We ran SG4 on TiCu5Au4 [C2/m] (remark: doubtful: it includes the strain energy of another functional's geometry) and found that its formation energy referenced to the C2/m phases of TiAu$_9$ and TiCu$_9$ is -58.58 meV atom⁻¹.